PON(110) surface [No. 46] by r²SCAN → surface energy 1.03 J/m2
LaRhO3 [Cmcm], temperature: 300, mass of: La, mass: 89.0 by Boltzmann equation in PET-MAD, on a structure that the potential relaxed and DFT didn't, with La's mass set to 89 → share of the lattice thermal conductivity that is tunnelling between modes at 300 K by the Boltzmann equation in a learned potential, with one element's mass changed 1.52 %, share of the heat-carrying phonons' scattering that is by four-phonon collisions at 300 K by the Boltzmann equation in a learned potential, with one element's mass changed 4.3 %, free path beyond which half of the heat is carried at 300 K by the Boltzmann equation in a learned potential, with one element's mass changed 39.5 nm, lattice thermal conductivity along a at 300 K by the Boltzmann equation in a learned potential, with one element's mass changed 24.44 W/(m K), lattice thermal conductivity along b at 300 K by the Boltzmann equation in a learned potential, with one element's mass changed 13.11 W/(m K), lattice thermal conductivity along c at 300 K by the Boltzmann equation in a learned potential, with one element's mass changed 18.07 W/(m K)
LuCu6Ta7O22 [C2] by PBEsol → energy of formation -2.25 eV/atom
InRhTeO₆ [No. 102], temperature: 300 by Boltzmann equation in r²SCAN → mean lattice thermal conductivity in r2SCAN at 300 K 15.7 W/(m K), lattice thermal conductivity in its worst direction at 300 K by the Boltzmann equation in r2SCAN 14.43 W/(m K), ratio of the best direction's lattice thermal conductivity to the worst's at 300 K by the Boltzmann equation in r2SCAN 1.27, mean width of the phonons, as a share of their frequency, at 300 K by the Boltzmann equation in r2SCAN 0.88 %, share of the lattice thermal conductivity that is tunnelling between modes at 300 K by the Boltzmann equation in r2SCAN 2.44 %
yttrium manganese oxide (Y₂MnO₅) [No. 12] by HSE06 → computed least direct gap 3.35 eV, computed band gap with spin-orbit coupling 3.34 eV
GaSbO₄ [No. 65], temperature: 300 by Boltzmann equation in r²SCAN → mean lattice thermal conductivity at 300 K by the Boltzmann equation in r2SCAN 33.05 W/(m K), lattice thermal conductivity in its worst direction at 300 K by the Boltzmann equation in r2SCAN 18.82 W/(m K), ratio of the best direction's lattice thermal conductivity to the worst's at 300 K by the Boltzmann equation in r2SCAN 2.37, mean width of the phonons, as a share of their frequency, at 300 K by the Boltzmann equation in r2SCAN 0.92 %, share of the lattice thermal conductivity that is tunnelling between modes at 300 K by the Boltzmann equation in r2SCAN 0.72 %
scandium oxide (Sc₃O₄) [No. 221] by PBEsol → energy of formation -3.31 eV/atom
strontium calcium bismuth fluoride (Sr₆CaBi₂F₁₀) [No. 139] by r²SCAN → width of the clear window above the lowest plasmon 1.71 eV, width of the hyperbolic range of photon energy 1.96 eV, yellowness b* 69, transmittance of daylight through a film 10 nm thick 98 %, mean absorption of a small sphere in water from 700 to 1350 nm 43.0 μm² per μm³, mean absorption of a small sphere in water from 400 to 700 nm 4.7 μm² per μm³